Simulation summary

B2Al5As4Sb3 [R3m] was studied in GGA-PBEsol, where its V/N equals 22.6 Å³/atom.

WCu8 [I4/mmm] was studied in GGA-PBEsol, where its near-Fermi-level density of states (DOS, window half-width ≈ 0.2 eV) equals 0.459 states/eV per atom.

Within PET-OMat-S (machine-learned potential), In6P3AsSb2 [P3m1] is found to have a ΔHf of -0.15 eV/atom.

Within LDA, ordered In0.375Ga0.5Al0.125P [Pm] (shear strain of +6.75% between the [100] and [010] directions) is found to have a CBM effective mass of 0.11 m_0.

Fe4IrCoGe2 [P-4m2] was studied in HSE, where its near-Fermi-level density of states (DOS, window half-width ≈ 0.2 eV) equals 0.222 states/eV per atom, its spin polarisation of the electronic states near the Fermi level equals 27.75 % and its max. atomic spin moment ms equals 3.160 μ_B.

Fe3Au8 [C2/m] (at the lattice parameters of Fe3Pd8) was studied in HSE, where its near-Fermi-level density of states (DOS, window half-width ≈ 0.4 eV) equals 0.240 states/eV per atom, its spin polarisation of the electronic states near the Fermi level equals -18.98 % and its max. atomic spin moment ms equals 3.495 μ_B.

Within r²SCAN, Sc2Co9Ga [P4/mmm] is found to have a net magnetic moment μ of 0.98 μB per atom.

KLa2NbO6 [C2/m] was studied in r²SCAN, where its calculated lowest direct bandgap equals 4.229 eV.

Zr4PbC2Se [P-6m2] was studied in MACE-MPA-0 (machine-learned potential) (remark: without LO-TO splitting), where its highest optical phonon frequency at Γ equals 454 1/cm.

Within r²SCAN, ordered Hg0.2Mg0.8S0.4Te0.6 [R3m] is found to have a ΔHf of -1.04 eV/atom.

Pt2Cu3Al5 [P4/mmm] (+2.4% strain applied along the [110] axis) was studied in r²SCAN, where its cell parameter a equals 3.118 Å, its cell parameter along the c axis equals 14.10 Å, its ρ_calc equals 8.675 g/cm³, its mean distance to the closest neighbouring atom equals 2.577 Å, its minimum distance from Al to its nearest neighbors equals 2.558 Å and its distance from aluminum to the furthest atom in its first coordination sphere equals 3.118 Å.

Within HSE, HfIrSi [P-62m] (remark: doubtful: it includes the strain energy of another functional's geometry) is found to have a ΔHf of -1.24 eV/atom.

Na2TaBiSe6 [R-3] was studied in HSE (remark: doubtful), where its near-Fermi-level density of states (DOS, window half-width ≈ 0.2 eV) equals 0.416 states/eV per atom.

Ba2YNbO6 (BYNO) [Fm-3m] (+2.4% (001) biaxial strain) was studied in r²SCAN, where its strain energy equals 15.86 meV/atom and its average in-plane normal stress (+ tensile, − compressive) equals 6.944 GPa.

Pd7Al [I4/mmm] was studied in SevenNet-l3i5 (machine-learned potential), where its elastic stiffness c44 equals 73.75 GPa, its Hill-averaged Poisson ratio equals 0.376, its polycrystalline P-wave velocity equals 4.796 km s⁻¹, its polycrystalline transverse sound velocity equals 2.138 km s⁻¹ and its θD from elastic constants equals 289.9 K.

Mg2Al2S3Te2 [P-3m1] was studied in r2SCAN+D3(BJ), where its calculated VBM–CBM gap equals 2.63 eV.

γ′-NbCo3 was studied in N12, where its near-Fermi-level density of states (DOS, window half-width ≈ 0.2 eV) equals 0.999 states/eV per atom and its Fermi-surface average of vF equals 2.591 10⁵ m/s.

Mg2RuH6 [Fm-3m] (-2% strain applied along the [111] axis) was studied in rSCAN, where its calculated lowest direct bandgap equals 3.487 eV.

Within r²SCAN, C14H18Ag2Cl4N2 [C2/m] (+1.5% (001) biaxial strain) is found to have a calculated lowest direct bandgap of 1.008 eV.

Within GGA-PBEsol, NiCoGe [I4mm] is found to have a Fermi-surface average of vF of 2.574 10⁵ m/s, a spin polarisation of the electronic states near the Fermi level of -14.21 %, a magnetocrystalline anisotropy energy E_MCA (positive favors an easy axis) of -0.018 meV/atom, a Ku of -0.257 MJ/m³ and an orbital part of the moment on the most strongly magnetic element of 0.008 μ_B.

NiPdSi2 [P4mm] was studied in MACE-MPA-0 (machine-learned potential), where its elastic stiffness c44 equals 69.47 GPa and its Hill-averaged Poisson ratio equals 0.341.

Within MACE-MPA-0 (machine-learned potential), AgCu3Al8 [C222] is found to have a G_VRH of 30.72 GPa, an E_Hill of 83.46 GPa, a Hill-averaged Poisson ratio of 0.358, a polycrystalline P-wave velocity of 5.538 km s⁻¹, a polycrystalline transverse sound velocity of 2.601 km s⁻¹ and a θD from elastic constants of 348.3 K.

An ultrathin sheet of ZrSe2 (zirconium diselenide) was studied in r²SCAN, where its EA equals 5.12 eV.

Within GGA-PBEsol, Ti2TaSn [P42/mmc] (-2% biaxial strain in the (001) plane) is found to have a calculated VBM–CBM gap of 0.00 eV.